Computed values

Formula  Symmetry  System  Theory  Remark  Result
ordered SrS0.25Se0.75  Pmmm  -  r2SCAN  doubtful  conduction-band effective mass 0.40 m₀
Zr6Al2GaC3  C2/m  (001) in-plane biaxial strain of -3%, no out-of-plane cell relaxation  MS0  -  calculated band gap E_g 0.00 eV